First-principles data

According to rev-vdW-DF2, an ordered monolayer of the carboxylic acid C7H6O2 (R-COOH → RCOO* + ½ H2, R = phenyl) on bare (110) surface of RuAl (3.19 molecules per nm², 2 per cell) (remark: r2SCAN+rVV10's magnetism here may be an artefact; a carboxylate has bent over, and binds through its carbon too; a ring has leant over, and binds through its carbons) has an avg. no. of bonds to substrate of 6 per molecule, a mean bond length between adsorbate O and surface Al of 1.96 angstrom, a mean bond length between adsorbate C and surface Ru of 2.30 angstrom and a mean bond length between adsorbate O and surface Ru of 2.21 angstrom. According to rev-vdW-DF2, an ordered monolayer of the sulfonic acid C6H6O3S (R-SO3H → RSO3* + H*, R = phenyl, H* on a surface anion) on clean rutile SnO2(110) slab (3.11 molecules per nm², 2 per cell) (remark: sensitive to the slab's thickness) has an avg. no. of bonds to substrate of 1.5 per molecule and a mean bond length between adsorbate O and surface Sn of 2.16 angstrom. According to rev-vdW-DF2, an ordered monolayer of the carboxylic acid C13H10O2 (R-COOH → RCOO* + ½ H2, R = biphenyl-4-yl) on pristine (111) facet of Al (4.15 molecules per nm², 2 per cell) has an avg. no. of bonds to substrate of 2 per molecule and a mean bond length between adsorbate O and surface Al of 1.90 angstrom.